DFT results

[DFT (PBEsol)] SrPtAs (No. 187): in-plane ρλ product = 11.50 10⁻¹⁶ Ω m², ρλ along the c-axis = 36.27 10⁻¹⁶ Ω m²
[BEEF-vdW] Ag₂CdSiS₂Se₂ (No. 42): formation enthalpy = -0.42 eV per atom